Within HSE06 hybrid DFT, S_Br in tetragonal BeBr4Cu2 in I-42m, tetragonal (sublattice concentration 1/20) (remark: doubtful: it includes the strain energy of another functional's geometry) is found to have an energy of substitution of 1.3 eV.